First-principles data

According to r2SCAN+rVV10, La3BiS6 (R-3) has a volumetric mass density of 4.62 g cm⁻³, a formation energy ΔEcp relative to the most competing phases of 77 meV per atom and a cohesive energy per atom of 5.30 eV per atom.
At the r²SCAN level, KAuBiBr (P-3m1) shows a volume per atom of 42.5 A^3/atom.
According to r²SCAN, CoMn3N4 (I4/mmm) has an E_f of -0.39 eV per atom.
At the r2SCAN+rVV10 level, TiSnCl6(20-25) surface (R-3) shows a surface energy of 0.23 J/m^2.
According to r2SCAN+rVV10, from the optical spectrum, NiAs-type scandium monotelluride (wavelength: 633, thickness: 10) has an intraband plasma frequency of 3.19 eV.
At the HSE06 level, Ba3Lu2YInO9 (R3) shows a computed energy gap of 4.76 eV.
According to r²SCAN, Cs4K2Ti2O7 (P21/c) (temperature: 300) has a phonon thermal conductivity κph in the direction where it is highest, from the Boltzmann equation with r2SCAN at 300 K of 0.61 W/mK, an average lattice thermal conductivity κL at 300 K without isotope scattering (Boltzmann transport equation, r2SCAN) of 0.58 W/mK, a 4-phonon to total scattering rate ratio for heat-carrying modes (phonon BTE, r2SCAN, 300 K) of 17.9 %, a phonon mean free path at 50% cumulative lattice thermal conductivity at 300 K (BTE, r2SCAN) of 9.0 nm, a lattice thermal conductivity along the a axis at 300 K from the Boltzmann transport equation with r2SCAN of 0.59 W/mK and a b-axis κl at T = 300 K obtained by solving the BTE with the r²SCAN functional of 0.61 W/mK.
According to G₀W₀@r2SCAN, Tl2ZrTa2WO11 (P-1) has a computed difference between the direct and fundamental G0W0 band gaps without excitonic effects of 0.09 eV.
When ZnGeP2 (I-42d) is measured, the formation enthalpy is -96.7 kJ/mol. According to r²SCAN, chalcopyrite zinc germanium diphosphide (I-42d) has an E_f of -0.29 eV per atom.
According to r²SCAN, Sc2Sb (P4/nmm) (remark: the magnetic order is undecided) has a net magnetization of 0.14 μB per atom.
At the r²SCAN level, Rb2KAg9Au6(10-12) surface (P6/mmm) shows a work function Φ of 3.52 eV.
According to r²SCAN, NbIr2B2 (R3m) has a volumetric mass density of 13.28 g cm⁻³, a formation energy ΔEcp relative to the most competing phases of 39 meV per atom, a cohesive energy per atom of 7.16 eV per atom and a DOS(EF) of 0.22 per eV per atom.